Calculated properties

r2SCAN with half a core hole run on a-In2O3, O atom (of a hydroxyl; neighbours In at 2.18 Å (which has 6 O), In at 2.18 Å (5 O), In at 2.57 Å (6 O); H at 0.970 Å; 0.97 Å from the defect) at interstitial H (charge +1; as a hydroxyl; nearest metals In at 2.6 Å, In at 2.6 Å, In at 2.8 Å, In at 2.8 Å and In at 3.5 Å), 1 eV smearing, energy calibration from the experimental ZnO peak position (remark: not checked against measurements; a learned potential made the glass) finished: O K-edge absorption intensity at the top of peak 1 of 2 (as a cross section) = 1.50 Mb, cross section at the 2nd of 2 maxima in the O K-edge NEXAFS = 0.90 Mb
r2SCAN with half a core hole run on underdense amorphous InGaZnO4 of density 5.53 g/cm³, O atom (neighbours Ga at 1.82 Å (which has 4 O), Zn at 2.02 Å (5 O), In at 2.08 Å (5 O); 2.38 Å from the defect) at an O vacancy (charge +2; the missing O was bonded to 1 In and 2 Ga; nearest metals In at 2.3 Å, Ga at 2.5 Å, Zn at 2.9 Å, Ga at 3.1 Å and Ga at 3.5 Å), 1 eV smearing, energy calibration from the experimental ZnO peak position (remark: not checked against measurements; a learned potential made the glass) finished: O K-edge absorption intensity at the top of peak 1 of 2 (as a cross section) = 1.09 Mb, cross section at the 2nd of 2 maxima in the O K-edge NEXAFS = 1.05 Mb
r2SCAN with half a core hole run on a-InGaZnO (In:Ga:Zn = 1:1:4), O atom (neighbours Ga at 1.87 Å (which has 4 O), Zn at 2.01 Å (5 O), Zn at 2.02 Å (4 O), Zn at 2.09 Å (4 O)), non-defective cell, melt-quench realization 3, spectrum broadened by 1 eV, photon energies calibrated using the experimental ZnO peak (remark: not checked against measurements; a learned potential made the glass) finished: O K-edge absorption intensity at the top of peak 1 of 3 (as a cross section) = 1.17 Mb, cross section at the 2nd of 3 maxima in the O K-edge NEXAFS = 0.96 Mb, σ_abs at the 3rd of 3 O K-edge peaks = 0.65 Mb
r2SCAN with half a core hole run on a-InGaZnO (In:Ga:Zn = 1:1:2), O atom (neighbours Ga at 1.84 Å (which has 4 O), Ga at 1.89 Å (5 O), Zn at 1.92 Å (5 O)), non-defective cell, melt-quench realization 2, spectrum broadened by 1 eV, photon energies calibrated using the experimental ZnO peak (remark: not checked against measurements; a learned potential made the glass) finished: O K-edge absorption intensity at the top of peak 1 of 2 (as a cross section) = 0.93 Mb, cross section at the 2nd of 2 maxima in the O K-edge NEXAFS = 1.36 Mb